{"formula": "YNbN2O", "sg": "Pmc21", "case": "(010) surface, 12.3 Å film", "xc": "GGA-PBEsol", "specific surface energy [J m⁻²]": 0.88}
{"formula": "monoclinic Sr2Ag2In", "sg": "C2/c", "xc": "TM", "remark": "doubtful: it includes the strain energy of another functional's geometry", "E_f [eV per atom]": -0.29}
{"formula": "tetragonal TaV2Mn3", "sg": "P4/mmm", "xc": "r2SCAN meta-GGA", "density of states N(E) averaged over approximately EF ± 0.2 eV [states/eV per atom]": 0.262}
{"formula": "tetragonal In3AlP4", "sg": "I-42m", "case": "neutral In vacancy (site 2 of 2), 32-atom cell", "xc": "GGA-PBEsol", "average nearest-neighbor outward relaxation at the defect site [Å]": 0.025, "largest displacement of a host atom [Å]": 0.109}